DFT results

formula  symmetry  system  observed  functional  result
Al₃As₆Ga₂In  Cm  (010) face, thickness t = 6.1 Å  -  WC  E_vac − E_VBM 5.18 eV
GaAs  P3m1  P substituting for As, 1 in 18  undoped GaAs (sphalerite, F-43m): band gap 1.42 eV (298 K)  PBE0@PBE  calculated largest eigenvalue gap in the neighborhood of the Fermi level 1.956 eV; calculated energy of the lowest unoccupied state relative to the highest occupied state 1.956 eV